Si vacancy containing 4 H atoms close to the interface between HfO₂ and the underlying Si(001), 3.1 Å into the Si from interface 1, the upper (001) face of Si against HfO2 by r²SCAN (remark: one site in one model; includes a wider rearrangement of the stack; not checked against measurements) -> binding energy (positive if bound) relative to 4 separate atoms of interstitial H 7.9 Å into the Si (Fermi level at the CBM of Si) 8.22 eV